1. Zn₂Au₂Sr [I4/mmm], (100) surface, thickness t = 8.4 Å: PBEsol+D3(BJ) (remark: doubtful) density of states N(E) averaged over approximately EF ± 0.2 eV 0.421 states/eV per atom
2. Rh₈Ru [I4/mmm], (100) surface, thickness t = 16.0 Å: r²SCAN density of states N(E) averaged over approximately EF ± 0.2 eV 1.261 states/eV per atom